Simulation summary

[LAK on r²SCAN geometries] a-InGaZnO4 (cooling rate 270 K/ps), O atom (neighbours Ga at 1.88 Å (which has 3 O), Zn at 2.05 Å (5 O), Zn at 2.10 Å (4 O), In at 2.17 Å (6 O); 2.9 Å from the defect) at an O vacancy (charge +1; the missing O was bonded to 1 In, 1 Ga and 2 Zn; nearest metals Ga at 1.6 Å, Zn at 2.1 Å, In at 2.3 Å, Zn at 2.7 Å and Ga at 3.4 Å) (remark: not checked against measurements; a learned potential made the glass; the structure isn't a minimum in HSE06; this form is never the stable one in HSE06): contact hyperfine parameter for O-17 = -38.3 MHz, oxygen-17 principal hyperfine parameter A of smallest magnitude = -26.3 MHz, principal ¹⁷O HFCC (middle in magnitude) = -26.5 MHz, ¹⁷O HFC tensor principal value of greatest magnitude = -62.1 MHz